Q: What does B2GP-PLYP-D3(BJ)//ωB97X-D3(BJ) give for the gas-phase dissociative ionization e⁻ + CoCp(CO)(CNMe) → CoCp(CNMe) + CO⁺ + 2 e⁻ (CNMe: methyl isocyanide) (remark: not checked against measurements)?
A: The thermochemical reaction threshold ΔE(0 K) is 16.38 eV.

Task: estimate the HSE06-D3(BJ)//r²SCAN+rVV10 with a ωB97M-V cluster correction result for the etch step (*O)SiF3 + *Si-F → *O-*Si + SiF4(g) (SiF4 leaving, with a neighbour's F; once the site has reacted with 1 HF) on (0001) face of alpha-quartz SiO2 bearing 9.7 fluorine atoms per square nanometer (1.44 nm² surface cell) (remark: not checked against measurements).
Answer: reaction energy to the adsorbed final state, before desorption 2.30 eV

Q: What does HSE06 give for an O atom (bonded to 1 C at 1.44 Å and 1 Al at 1.75 Å with an angle of 138°; 2.4 Å from the defect's centre; 0.5 Å into the amorphous Al2O3 from the interface at the C face (000-1) of 4H-SiC) at an O vacancy (charge -1; spin moment 1 μB; 1.8 Å into the amorphous Al2O3 from the interface at the C face (000-1) of 4H-SiC) in a stack of Al2O3/4H-SiC(0001) (remark: one small model of the interface)?
A: The IAO atomic charge of oxygen in the electronic ground state is -0.65 e.

Task: estimate the HSE06 on r²SCAN geometries result for an In atom (neighbours O at 2.04, 2.06, 2.10, 2.11 and 2.31 Å; nearest metal Zn at 2.94 Å; 7.41 Å from the defect) at an O vacancy holding one H (charge 0; as H on metal; the missing O was bonded to 2 In and 2 Zn; nearest metals Zn at 1.7 Å, Zn at 1.8 Å, Ga at 2.7 Å, In at 2.7 Å and Ga at 3.3 Å) in melt-quenched amorphous InGaZnO4 (quench rate 270 K/ps) (remark: a learned potential made the glass; it may ionize in a larger cell; this form is never the stable one in HSE06).
Answer: site-projected s spin magnetisation (PAW sphere) 0.002 electrons, p-projected spin density integrated over the atomic PAW sphere 0.001 electrons and d spin density integrated over the atom's PAW sphere 0.000 electrons

Q: What does rev-vdW-DF2 give for H2O2* dissociation to 2 OH* on Ir(111) pre-covered with 7.8 Cl atoms/nm² (surface cell area 1.03 nm²) (remark: the saddle has no imaginary mode on a rigid slab; the layer rearranges into a higher form than its reference, and a lower one may exist; the search may have missed a lower arrangement of the layer; the saddle is mainly another motion than the bond's breaking)?
A: The transition-state O–O bond length for the bond being broken is 1.50 Å, the net QTAIM charge on the adsorbate in the transition state is 0.07 e and the ZPE correction to E_a,fwd is -0.02 eV.

Task: estimate the HSE06 result for wurtzite GaN with 16.7% Mg and 16.7% Sn on the cation sublattice (no applied stress, one SQS realization with cell contents Ga32Mg8Sn8N48, uniformly poled (one domain)) (remark: not checked against measurements).
Answer: elastic constant C11 308 GPa, elastic constant C12 120 GPa, elastic constant C13 93 GPa, elastic constant C33 316 GPa and elastic constant C44 84 GPa

Task: estimate the r²SCAN+rVV10//rev-vdW-DF2 result for Ni(acac)2 adsorbed on Al-terminated NiAl(100) (acac: acetylacetonate) (remark: the same calculation in rev-vdW-DF2 missed its lab check on binding energies).
Answer: ΔG_ads (harmonic approximation, 200 °C, 10 Pa) -5.42 eV, ΔG_ads (harmonic approximation, 300 °C, 10 Pa) -5.07 eV and ΔG_ads (harmonic approximation, 400 °C, 10 Pa) -4.71 eV

Q: What does LAK on r²SCAN geometries give for InN (space group P6_3mc) doped with 4.5×10²⁰ cm⁻³ of Si replacing 1.39% of the In atoms (neutral dopants on a regular lattice, r2SCAN cell of the dopant-free crystal, SOC off) (remark: not checked against measurements)?
A: The E_F − E_CBM is 1.168 eV.

Q: What does HSE06 on r²SCAN geometries give for an O atom (bonded to 3 In at 2.13 to 2.15 Å) in amorphous In-Zn oxide (In:Zn = 5:1) (defect-free, quenched sample 7) (remark: such values missed their lab check; a learned potential made the glass; the sign means little, as η is near 1)?
A: The C_Q (e²qQ/h) of ¹⁷O is 2.75 MHz.

Q: What does BEEF-vdW on rev-vdW-DF2 geometries give for an ordered monolayer of the amine C4H11N (R-NH2 → RNH2*, R = butyl) on adsorbate-free θ-phase TaN(0001) with Ta as the top layer (5.38 molecules/nm², 2 per cell) (remark: not checked against measurements)?
A: The φ (uncoated substrate) is 5.25 eV.

Task: estimate the PBEsol on HSE06 geometries result for cadmium at the silicon position (CdSi) in 4H-silicon carbide (4H polytype, charge 0, spin 1, on the hexagonal site of Si, about Cs symmetry, nucleus: Si with 4 C at 1.85 to 1.89 Å, 1.85 Å from the atom with the most spin, mean of 2 alike) (remark: rough, as it's sensitive to the k-mesh; the isotropic part lacks core polarization).
Answer: ²⁹Si Fermi contact term 7.95 MHz and ²⁹Si anisotropic hyperfine parameter b (with A∥ = a + 2b) -0.84 MHz

Q: What does optB86b-vdW on r²SCAN geometries give for Os in solid solution in cubic trimolybdenum silicide (Mo3Si) (space group No. 223) (chemical potentials bounded by the elemental phases or spontaneous vacancy formation, competing compounds not considered) (remark: not checked against measurements; a lower, disordered structure isn't counted; this route is in doubt)?
A: The equilibrium E_a for interstitial diffusion from the ground-state site, Mo-rich is 7.33 eV and the equilibrium E_a for interstitial diffusion from the ground-state site, Si-rich is 7.36 eV.

Q: What does PBEsol on rescaled r²SCAN geometries give for N bound to a monovacancy in cubic silver (Ag) (space group No. 225) (nitrogen with 5 Ag in its first coordination shell) (remark: not checked against measurements; a site further from the vacancy may bind it more)?
A: The binding energy of interstitial nitrogen to the vacancy excluding ZPE (positive for attraction) is 0.14 eV and the energy released when the vacancy captures an interstitial N atom (positive if exothermic, with r²SCAN zero-point correction) is 0.15 eV.

Task: estimate the LAK ΔSCF on r²SCAN geometries result for an In atom (with a share of the trapped electrons; neighbours O at 2.12, 2.25, 2.27 and 2.29 Å; nearest metal Ga at 2.75 Å; 1.97 Å from the defect) at an O vacancy holding one H (charge -1; as H on metal; the missing O was bonded to 2 In and 1 Ga; nearest metals Ga at 1.5 Å, In at 2.0 Å, In at 2.6 Å, In at 3.2 Å and Ga at 3.2 Å) in amorphous In-Ga oxide (In:Ga = 2:1) (remark: not checked against measurements; a learned potential made the glass; it may ionize in a larger cell; metals trap two of the electrons, and in HSE06 such forms are almost never as stable as charge +1; without the cell's charged background, about 0.2 eV higher per unit of positive charge).
Answer: XPS chemical shift ΔE_b of the In 3d level relative to its mean in the defect-free film -0.47 eV

Q: What does r²SCAN give for an O atom (bonded to 2 In and 1 Ga at 1.81 to 2.18 Å) in amorphous In-Ga-Zn oxide (In:Ga:Zn = 2:3:1) (defect-free, quenched sample 7) (remark: such values missed their lab check; a learned potential made the glass)?
A: The C_Q (e²qQ/h) of ¹⁷O is 4.60 MHz and the asymmetry parameter of the nuclear quadrupole interaction is 0.71.

Q: What does LC-ωPBE-D3(BJ)/SMD//B3LYP-D4 give for NH2O⁻ attack on Si(SiH3)F2-H (a cluster representing silicon) with Si–H cleavage in water (with 3 extra explicit water molecules and 1 M etchant, via an associative route) (remark: this method missed its lab check; the change with temperature is unreliable)?
A: The log10 of the Eyring rate constant per bond (s⁻¹) at 80 °C and 1 M etchant is 4.0.